DFT results

CoAl₂F₉ [Cmcm, no. 63] was studied in PBE+U, where its lattice constant a equals 7.092 Å, its unit-cell parameter b equals 12.42 Å and its c equals 7.326 Å. Within DFT (PBE), wurtzite CdS (1 GPa) is found to have a lattice constant a of 4.171 Å, a c of 6.790 Å, a mass density of 4.689 g/cm³, an average nearest-neighbour interatomic distance of 2.550 Å, a minimum first-shell distance around Cd of 2.550 Å and a distance from Cd to its farthest first-shell neighbor of 2.556 Å. Experimentally, CdS (P63mc) at ambient pressure has a density of 4.82 g/cm³ (300 K). Experimentally, CdS (hP4, P63mc) at ambient pressure has a = 4.15 Å. Within DFT (PBEsol), PdAu [R3̄m, no. 166] ((0001) biaxial strain, ε = -0.5%) is found to have a lattice constant a of 2.803 Å, a c of 13.79 Å, a mass density of 16.10 g/cm³, an average nearest-neighbour interatomic distance of 2.803 Å, a minimum first-shell distance around Au of 2.803 Å and a distance from Au to its farthest first-shell neighbor of 2.812 Å. Within DFT (PBEsol), Lu₃Pt₂NiBi₃ [Imm2, no. 44] is found to have a lattice constant a of 4.587 Å, a unit-cell parameter b of 13.75 Å, a c of 6.500 Å, a mass density of 12.97 g/cm³ and an average nearest-neighbour interatomic distance of 2.768 Å. Within DFT (PBEsol), HfMoN₂ [P6̄m2, no. 187] (6 GPa) is found to have a lattice constant a of 2.908 Å, a c of 5.740 Å, a mass density of 11.95 g/cm³, an average nearest-neighbour interatomic distance of 2.177 Å, a minimum first-shell distance around N of 2.144 Å and a distance from N to its farthest first-shell neighbor of 2.276 Å. Within r2SCAN meta-GGA, ZrWN₂ [P6̄, no. 174] ((0001) biaxial strain, ε = -1%) is found to have a lattice constant a of 5.220 Å, a c of 5.894 Å, a mass density of 10.85 g/cm³, an average nearest-neighbour interatomic distance of 2.092 Å, a minimum first-shell distance around Zr of 2.116 Å and a distance from Zr to its farthest first-shell neighbor of 2.243 Å. Within r2SCAN meta-GGA, Pd₂Si [P6₃/mmc, no. 194] (1.5 GPa) is found to have a lattice constant a of 4.157 Å, a c of 5.626 Å, a mass density of 9.501 g/cm³, an average nearest-neighbour interatomic distance of 2.527 Å, a minimum first-shell distance around Pd of 2.400 Å and a distance from Pd to its farthest first-shell neighbor of 2.813 Å. Measurements on Pd2Si (hexagonal, large cell, P-62m) at ambient pressure find a density of 9.46 g/cm³. Li₂SrSnS₄ [I4̄2m, no. 121] (2 GPa) was studied in DFT (PBEsol), where its lattice constant a equals 6.583 Å, its c equals 7.639 Å, its mass density equals 3.496 g/cm³, its average nearest-neighbour interatomic distance equals 2.474 Å, its minimum first-shell distance around Li equals 2.419 Å and its distance from Li to its farthest first-shell neighbor equals 2.419 Å. In the lab, Li2SrSnS4 (tetragonal, I-42m) at ambient pressure shows a = 6.659, c = 7.918 Å and a density of 3.296 g/cm³ (calculated from X-ray cell). GeSiO₄ [Cmmm, no. 65] (under uniaxial strain of -1.5% in the [100] direction) was studied in DFT (PBEsol), where its lattice constant a equals 5.971 Å, its unit-cell parameter b equals 6.121 Å, its c equals 2.800 Å, its mass density equals 5.345 g/cm³, its average nearest-neighbour interatomic distance equals 1.796 Å and its minimum first-shell distance around Si equals 1.770 Å. Within r2SCAN meta-GGA, BaSrHf2O6 [P4/mmm] (+3% biaxial strain in the (001) plane) is found to have a lattice constant a of 4.258 Å, a c of 8.161 Å, a mass density of 7.607 g/cm³, an average nearest-neighbour interatomic distance of 2.253 Å, a minimum first-shell distance around O of 2.017 Å and a distance from O to its farthest first-shell neighbor of 2.129 Å. Ba₃Ru₂S₇ [C2/m, no. 12] (1 GPa) was studied in DFT (PBEsol), where its lattice constant a equals 6.357 Å, its unit-cell parameter b equals 6.392 Å, its c equals 13.16 Å, its mass density equals 5.340 g/cm³, its average nearest-neighbour interatomic distance equals 2.520 Å and its average distance from the Ba site to its first coordination shell equals 3.321 Å. Within DFT (PBEsol), SrAl₂ZrO₆ [P4/mmm, no. 123] is found to have a lattice constant a of 3.679 Å, a c of 7.378 Å, a mass density of 5.467 g/cm³, an average nearest-neighbour interatomic distance of 1.978 Å, a minimum first-shell distance around Al of 1.821 Å and a distance from Al to its farthest first-shell neighbor of 1.868 Å. Within r2SCAN meta-GGA, Sr₂ZrHfO₆ [P4/mmm, no. 123] (16 GPa) is found to have a lattice constant a of 4.022 Å, a c of 8.045 Å, a mass density of 6.904 g/cm³, an average nearest-neighbour interatomic distance of 2.172 Å, a minimum first-shell distance around Zr of 2.011 Å and a distance from Zr to its farthest first-shell neighbor of 2.025 Å. Within r2SCAN meta-GGA, HfMo₂N₃ [P6̄m2, no. 187] ((0001) biaxial strain, ε = +1.2%) is found to have a lattice constant a of 2.968 Å, a c of 16.96 Å, a mass density of 10.58 g/cm³, an average nearest-neighbour interatomic distance of 2.216 Å, a minimum first-shell distance around N of 2.202 Å and a distance from N to its farthest first-shell neighbor of 2.256 Å. Within DFT (PBEsol), In2Al2PBi3 [Pmm2] is found to have a lattice constant a of 4.472 Å, a unit-cell parameter b of 8.916 Å, a c of 6.289 Å, a mass density of 6.236 g/cm³, an average nearest-neighbour interatomic distance of 2.620 Å and a minimum first-shell distance around Bi of 2.735 Å. SnZnO2 [P4mm] was studied in rVV10, where its lattice constant a equals 3.920 Å, its c equals 4.527 Å, its mass density equals 5.160 g/cm³ and its average nearest-neighbour interatomic distance equals 2.091 Å.